First-principles data

Within DFT (PBEsol), neutral interstitial He in tetragonal Ba2ZrS2Te2 (space group I4/mmm) (35-atom cell, μ_i = μ_i(pure element)) is found to have a formation energy E_f of 0.59 eV. Neutral interstitial O in trigonal Hf5S2Se6Te2 (space group P3m1) (45-atom cell, μ_i = μ_i(pure element)) was studied in SevenNet-0 (machine-learned potential) (remark: doubtful: it includes the strain energy of another functional's geometry), where its formation energy E_f equals -2.87 eV. A neutral S vacancy (next to 2 Mo and 1 Ti) in TiMo3S6Se2 (space group Pmm2) (24-atom cell, from the pure elements) was studied in HSE06+D3(BJ) (remark: doubtful: it includes the strain energy of another functional's geometry), where its formation energy E_f equals 2.86 eV. A neutral native In interstitial in monoclinic In3P2As (space group Pm) (24-atom cell, μ_i = μ_i(pure element)) was studied in WC (remark: doubtful: it includes the strain energy of another functional's geometry), where its formation energy E_f equals 3.09 eV. Within DFT (PBEsol), a neutral Zn vacancy defect in monoclinic K2ZnTe2 (space group C2/c) (30-atom cell, μ_i = μ_i(pure element)) is found to have a formation energy E_f of 2.59 eV. A neutral native Mo interstitial in triclinic TlMo2O2Cl7 (space group P-1) (24-atom cell, μ_i = μ_i(pure element)) was studied in DFT-LDA (remark: doubtful: it includes the strain energy of another functional's geometry), where its formation energy E_f equals 1.08 eV. Within DFT (r2SCAN), neutral Ti on the Al site in gamma TiAl (Al-rich environment, 32 atoms per supercell) is found to have a formation energy E_f of 2.12 eV. Neutral Sc on the Ti site in rhombohedral Mg2ScTi3S8 (space group R-3m) (28-atom cell, μ_i = μ_i(pure element)) was studied in N12 (remark: doubtful: it includes the strain energy of another functional's geometry), where its formation energy E_f equals -1.46 eV.